First-principles data

Crystal, System, Method, Remark, Result
(-111) face of bare monoclinic HfO2, "ordered monolayer of the carboxylic acid C7H6O2 (R-COOH → RCOO* + H*, R = phenyl, H* on a surface anion)", r2SCAN+rVV10 on rev-vdW-DF2 geometries, this kind of calculation missed its lab check, grafting density that minimizes the energy per molecule (candidates 2.29 and 4.58) 2.29 molecules/nm²
alpha-phase Al2O3 with a clean exposed (0001) plane, "ordered monolayer of the sulfonic acid C4H10O3S (R-SO3H → RSO3* + H*, R = butyl, H* on a surface anion)", rev-vdW-DF2, this kind of calculation missed its lab check, "grafting density giving the lowest per-molecule energy (of 2.56, 3.41 and 5.11) 2.56 molecules/nm²"